DFT results

## trigonal LuAgTe2 (P-3m1)
r2SCAN+rVV10 shifted to the HSE06 gap results
calculated optical absorption onset relative to Eg: 0.76 eV
threshold energy for direct absorption of 10 per micrometer: 2.17 eV
α_direct at λ = 589 nm: 8.2 per μm
ideal PCE at 0.5 μm absorber thickness (direct transitions only): 12.2 %

## orthorhombic GeP2 (Pbam)
r2SCAN+rVV10 shifted to the HSE06 gap results
calculated optical absorption onset relative to Eg: 0.21 eV
threshold energy for direct absorption of 10 per micrometer: 2.91 eV
α_direct at λ = 589 nm: 2.7 per μm
ideal PCE at 0.5 μm absorber thickness (direct transitions only): 23.8 %

## monoclinic EuSc3(BO3)4 (C2/c)
r2SCAN shifted to the HSE06 gap results
calculated optical absorption onset relative to Eg: 0.00 eV
threshold energy for direct absorption of 10 per micrometer: 2.56 eV
α_direct at λ = 589 nm: 0.00 per μm
ideal PCE at 0.5 μm absorber thickness (direct transitions only): 12.0 %

## tetragonal NaInPo2 (I4/mcm)
r2SCAN shifted to the HSE06 gap + SOC results
calculated optical absorption onset relative to Eg: 0.46 eV
threshold energy for direct absorption of 10 per micrometer: 1.49 eV
α_direct at λ = 589 nm: 31 per μm
ideal PCE at 0.5 μm absorber thickness (direct transitions only): 8.0 %